* diamond cubic elemental silicon, Co_Si, charge -1, spin 1, about Cs symmetry, nucleus: Si with 4 Si at 2.33 to 2.36 Å, 3.89 Å from the atom with the most spin, mean of 4 alike: DFT-HSE06 (remark: the isotropic part lacks core polarization) ²⁹Si HFC Axx (principal value of smallest magnitude) -6.74 MHz, middle principal silicon-29 HFC value by magnitude -7.03 MHz, largest-magnitude principal value of the ²⁹Si hyperfine tensor -9.94 MHz